Simulation summary

r2SCAN predicts that an O atom (bonded to 1 In, 1 Ga and 2 Zn; 3.28 Å from the defect) at interstitial H (charge +1; as a hydroxyl; nearest metals Zn at 2.5 Å, Ga at 2.5 Å, In at 2.6 Å, In at 3.4 Å and In at 3.4 Å) in amorphous InGaZnO4 (remark: such values missed their lab check; a learned potential made the glass) has an oxygen-17 quadrupolar coupling C_Q of 3.53 MHz and an EFG asymmetry parameter η of 0.28.